First-principles data

compound	system	theory	remark	33 component of the piezoelectric stress tensor e [C/m²]	31 component of the piezoelectric stress tensor e [C/m²]	15 component of the piezoelectric stress tensor e [C/m²]	effective e31 of a clamped film [C/m²]
wurtzite Al0.67Sc0.33N containing 8.33 at.% yttrium relative to total cations	(0001) monodomain film, in-plane biaxial strain -3%, a single quasi-random Al28Sc16Y4N48 configuration	r²SCAN	not checked against measurements	1.66	-0.69	-0.52	-1.51